Simulation summary

A neutral lanthanum vacancy (14-fold site) in La3Rh2In3 (P-1) (32-atom cell) was studied in r2SCAN, where its average DOS within approximately ±0.4 eV of the Fermi level equals 0.550 states/eV per atom.

Within rev-vdW-DF2, La2RhSi3 (P6/mmm) is found to have an average DOS within approximately ±0.4 eV of the Fermi level of 0.464 states/eV per atom.

Within PBEsol, Hf substituting for Zr (site 3 of 7) in Zr7TaC4N4 (Pm) (1 in 21) is found to have an average DOS within approximately ±0.4 eV of the Fermi level of 0.318 states/eV per atom.

Pb substituting for Pd in PdNiGe (P4/nmm) (1 in 8) was studied in PBEsol, where its average DOS within approximately ±0.4 eV of the Fermi level equals 0.405 states/eV per atom.

A neutral oxygen interstitial defect in ZrPd14Au (P4/mmm) (32-atom cell) was studied in HISS, where its average DOS within approximately ±0.4 eV of the Fermi level equals 0.655 states/eV per atom.

Sc2Pd3Al (P-3m1) was studied in r2SCAN, where its average DOS within approximately ±0.4 eV of the Fermi level equals 0.527 states/eV per atom.

PdAu6 (P4/mmm) was studied in optPBE-vdW, where its average DOS within approximately ±0.4 eV of the Fermi level equals 0.282 states/eV per atom.

Within HSE06, a substitutional cobalt impurity at the palladium site in Y4Pd2Ag (R-3m) (1 in 8) is found to have an average DOS within approximately ±0.4 eV of the Fermi level of 0.650 states/eV per atom.

Within PBEsol, a substitutional copper impurity at the platinum site (site 3 of 3) in Y2TaPt4Ge3 (C222) (1 in 12) is found to have an average DOS within approximately ±0.4 eV of the Fermi level of 0.559 states/eV per atom.

A neutral Zr interstitial in LaY14Zr (P4/mmm) (32-atom cell) was studied in r2SCAN, where its average DOS within approximately ±0.4 eV of the Fermi level equals 1.414 states/eV per atom.

A substitutional barium impurity at the titanium site in Ti2C (Fd-3m) (12.5% Ba) was studied in r2SCAN, where its average DOS within approximately ±0.4 eV of the Fermi level equals 0.633 states/eV per atom.

Within optB86b-vdW, Ta5GaB2 (Fmmm) is found to have an average DOS within approximately ±0.4 eV of the Fermi level of 0.471 states/eV per atom.

Within HSE06, a neutral hydrogen interstitial defect in IrB (P63/mmc) (32-atom cell) is found to have an average DOS within approximately ±0.4 eV of the Fermi level of 0.117 states/eV per atom.

Within PBEsol, TiV2SnO (Cmcm) is found to have an average DOS within approximately ±0.4 eV of the Fermi level of 0.747 states/eV per atom.

Within PBEsol, PtCu8 (I4/mmm) is found to have an average DOS within approximately ±0.4 eV of the Fermi level of 0.306 states/eV per atom.

Within r2SCAN+SOC, a substitutional niobium impurity at the vanadium site (next to 4 Al and 8 V) in V5Al3 (C2/m) (1 in 20) is found to have an average DOS within approximately ±0.4 eV of the Fermi level of 0.795 states/eV per atom.

Within PBEsol, a neutral Sn-on-Ca antisite (9-fold site) in Ca5Sn2Sb (I4/mcm) (32-atom cell) is found to have an average DOS within approximately ±0.4 eV of the Fermi level of 0.378 states/eV per atom.

Within optB88-vdW, a neutral Si interstitial in Mg15Si (P-6m2) (48-atom cell) is found to have an average DOS within approximately ±0.4 eV of the Fermi level of 0.405 states/eV per atom.

Hg substituting for Al (next to 2 Ni and 6 Ru) in Ru6NiAl7 (R-3) (1 in 14) was studied in r2SCAN, where its average DOS within approximately ±0.4 eV of the Fermi level equals 0.633 states/eV per atom.

Au4In (C2/m) was studied in mBEEF, where its average DOS within approximately ±0.4 eV of the Fermi level equals 0.285 states/eV per atom.

A substitutional chlorine impurity at the sulfur site in Zr2PS2 (R-3m) (1 in 14) was studied in r2SCAN+SOC, where its average DOS within approximately ±0.4 eV of the Fermi level equals 0.325 states/eV per atom.

A neutral molybdenum-on-nickel antisite defect in SrMoNiP2 (I-4m2) (25-atom cell) was studied in r2SCAN, where its average DOS within approximately ±0.4 eV of the Fermi level equals 0.521 states/eV per atom.

Cu11Ga3 (Pm) was studied in PBEsol, where its average DOS within approximately ±0.4 eV of the Fermi level equals 0.298 states/eV per atom.

A substitutional nickel impurity at the iridium site in Hf2TaIr (P4/mmm) (1 in 8) was studied in HSE06, where its average DOS within approximately ±0.4 eV of the Fermi level equals 0.649 states/eV per atom.